{"compound": "low-density non-crystalline InGaZnO4 (mass density 4.75 g/cm³)", "system": "O atom (bonded to 2 In and 1 Zn; 3.55 Å from the defect) at an O vacancy holding two H (charge 0; as two H on metals; the missing O was bonded to 2 In and 1 Zn; nearest metals In at 2.1 Å, In at 2.5 Å, Zn at 2.5 Å, Zn at 2.6 Å and Zn at 3.7 Å)", "method": "LAK on r2SCAN geometries", "remark": "such values missed their lab check; a learned potential made the glass", "¹⁷O QCC (C_Q) [MHz]": 5.09}